First-principles data

At the LAK level, Al4GaN6Sc (No. 8) shows a me* of 0.32 m0.
At the r2SCAN+D4 level, ordered Al0.75Ga0.25P (No. 215) (under biaxial strain of -1.6% in the (111) plane) shows a me* of 0.41 m0.
According to PBE+D3(BJ), ordered SnSe0.75S1.25 (No. 8) has a me* of 0.34 m0.
According to LDA, Ge2N4Si (No. 74) ([001]–[100] shear strain: +5.4%) has a me* of 0.33 m0.
At the GGA-PBE level, O5SbTa (No. 38) shows a me* of 0.47 m0.
At the GGA-PBEsol level, Ga2Al2SnO8 (C2/m) (+1% biaxial strain in the (100) plane) shows a me* of 0.31 m0.
According to GGA-PBE, BiKTe2 (No. 166) has a me* of 0.15 m0.
According to LDA, KLiO6Ta2 (No. 5) (under biaxial strain of +1% in the (010) plane) has a me* of 1.98 m0.
At the AM05 level, wurtzite GaP (P63mc) (-1% biaxial strain in the (0001) plane) (remark: doubtful) shows a me* of 0.33 m0. In the lab, GaP (F-43m) shows an electron mass of 0.25 m_e (n-type, cyclotron mass, B along [100], pulsed-field cyclotron resonance).
According to GGA-PBEsol, CSi7 (No. 121) (remark: doubtful: the gap is so narrow that the bands may be inverted) has a me* of 0.28 m0.
At the GGA-PBE level, a free-standing 2D crystal of SSeSn (+2.25% in-plane uniaxial strain perpendicular to the shortest lattice vector, other dimensions fixed) shows a me* of 0.37 m0.
According to vdW-DF2, Ga4S2SeTe (No. 156) (under biaxial strain of +0.8% in the (0001) plane) (remark: doubtful: the gap is so narrow that the bands may be inverted) has a me* of 0.11 m0.